rVV10 run on NbMnTe4 (niobium manganese telluride) in No. 10 finished: ΔE_f = -0.21 eV atom⁻¹
HSE06 run on ScAl4As5 (scandium aluminum arsenide) in No. 82 finished: ΔE_f = -0.68 eV atom⁻¹
r2SCAN run on LaPtSb in F-43m finished: ΔE_f = -1.31 eV atom⁻¹
rMS-RPBEl run on intermetallic CaCu4In in No. 216 finished: ΔE_f = -0.15 eV atom⁻¹
PBEsol run on Na4HCl2Br in P2/m finished: ΔE_f = -1.35 eV atom⁻¹
WC run on ordered Cd0.25Hg0.25Zn0.5Te in No. 111 (remark: doubtful: it includes the strain energy of another functional's geometry) finished: ΔE_f = -0.30 eV atom⁻¹
TM run on intermetallic Hf2MoCu in No. 123 finished: ΔE_f = -0.12 eV atom⁻¹
optB86b-vdW run on AgNi2Si (silver nickel silicide) in No. 140 finished: ΔE_f = -0.11 eV atom⁻¹
SG4 run on Rb2SeBr4 in No. 139 finished: ΔE_f = -1.14 eV atom⁻¹
HSE06 run on PdNiP (palladium nickel phosphide) in No. 189 finished: ΔE_f = -0.57 eV atom⁻¹
HSE06 run on intermetallic V6Mo3MnCr2 in No. 65 finished: ΔE_f = 0.18 eV atom⁻¹
LDA run on In3Ga2P2Sb3 in R3m finished: ΔE_f = -0.10 eV atom⁻¹